First-principles data

Task: estimate the DFT (r2SCAN) result for tetragonal Ru4Sc3Sn(100) surface [P4/mmm, no. 123].
Answer: γ_surf 1.9 J/m2

Q: What does DFT (r2SCAN) give for orthorhombic Al4Ge2Mn3(010) surface [Fdd2, no. 43]?
A: The γ_surf is 1.0 J/m2.